Computed values

Mn-Fe-Al compound MnFe3Al4 (space group P4/mmm); DFT (r2SCAN); net magnetic moment μ 0.07 μ_B/atom
sodium neptunium tin sulfide (Na3Np3SnS8) (space group R-3m); DFT (r2SCAN); net magnetic moment μ 0.77 μ_B/atom
Yb2Te4SO14 (space group P-1); DFT (r2SCAN); net magnetic moment μ 0.00 μ_B/atom
Cr1 Cs1 P2 S6 Se1 (space group C2); r2SCAN+rVV10; net magnetic moment μ 0.00 μ_B/atom
europium protactinium oxide (EuPaO4) (space group R-3m); DFT (r2SCAN); net magnetic moment μ 1.00 μ_B/atom
barium calcium technetium oxide (Ba3CaTc2O9) (space group P-3m1); DFT (r2SCAN); net magnetic moment μ 0.00 μ_B/atom
O7 P2 V1 (space group P-1); r2SCAN+U; net magnetic moment μ 0.00 μ_B/atom
La-Ag-Zn compound La4AgZn (space group P4/mmm); DFT (r2SCAN); net magnetic moment μ 0.38 μ_B/atom
cesium barium plutonium oxide (Cs2BaPu2O7) (space group I4/mmm); r2SCAN+U; net magnetic moment μ 0.00 μ_B/atom
BaCu2F8 (space group P-1); DFT (r2SCAN); net magnetic moment μ 0.36 μ_B/atom
V-Mo-Cr compound V2Mo3Cr2 (space group C2/m); DFT (r2SCAN); net magnetic moment μ 0.00 μ_B/atom
Sc-Ni-Zn compound Sc12Ni6Zn (space group Im-3); DFT (r2SCAN); net magnetic moment μ 0.13 μ_B/atom
K2Ni(H2P2O7)2·2H2O (space group P-1); r2SCAN+U; net magnetic moment μ 0.06 μ_B/atom
sodium chromium rhodium sulfide (Na4CrRh3S8) (space group R-3m); DFT (r2SCAN); net magnetic moment μ 0.00 μ_B/atom
FrCuUTe3 (space group Cmcm); r2SCAN+rVV10; net magnetic moment μ 0.00 μ_B/atom
cesium calcium chromium bromide (Cs2CaCrBr6) (space group C2/m); r2SCAN+U+rVV10; net magnetic moment μ 0.00 μ_B/atom
NaMnP (space group P4/nmm); DFT (r2SCAN); net magnetic moment μ 0.00 μ_B/atom
O1 P1 Rh1 Y1 (space group P4/nmm); DFT (r2SCAN); net magnetic moment μ 0.00 μ_B/atom
Y-Sc compound Y4Sc3 (space group C2/m); DFT (r2SCAN); net magnetic moment μ 0.00 μ_B/atom
Mn-Ru-Al compound MnRu4Al3 (space group Pmmm); DFT (r2SCAN); net magnetic moment μ 0.33 μ_B/atom
silver manganese indium telluride (AgMnIn2Te4) (space group Fmm2); r2SCAN+rVV10; net magnetic moment μ 0.59 μ_B/atom
potassium cerium gold telluride (KCeAuTe3) (space group P21/m); r2SCAN+rVV10; net magnetic moment μ 0.00 μ_B/atom
S27 Sb17 (space group P1); r2SCAN+rVV10; net magnetic moment μ 0.02 μ_B/atom
Ce-Th-Bi compound CeTh3Bi4 (space group Cmmm); r2SCAN+rVV10; net magnetic moment μ 0.15 μ_B/atom
rubidium barium chromium fluoride (RbBaCrF6) (space group Imma); r2SCAN+U; net magnetic moment μ 0.33 μ_B/atom
Fe-Ni-Al compound Fe2NiAl3 (space group Pmmm); DFT (r2SCAN); net magnetic moment μ 0.00 μ_B/atom
thallium scandium neptunium selenide (Tl4Sc3NpSe8) (space group R-3m); r2SCAN+rVV10; net magnetic moment μ 0.00 μ_B/atom
BaLa4Mn5O15 (space group C2/m); r2SCAN+U; net magnetic moment μ 0.76 μ_B/atom
Cd1 Cu1 Ge2 O6 (space group C2/c); r2SCAN+U; net magnetic moment μ 0.10 μ_B/atom
RbTlMn2Br8 (space group P-3); r2SCAN+U+rVV10; net magnetic moment μ 0.00 μ_B/atom
potassium strontium technetium oxide (K3Sr2TcO6) (space group C2/m); DFT (r2SCAN); net magnetic moment μ 0.00 μ_B/atom
Ba-La-Rh compound Ba2LaRh (space group P4/nmm); DFT (r2SCAN); net magnetic moment μ 0.02 μ_B/atom